Calculated properties

At the LDA level, trigonal C4Hf2SiTi (space group #156) (remark: doubtful: it includes the strain energy of another functional's geometry) shows an E_f of -0.1 eV/atom.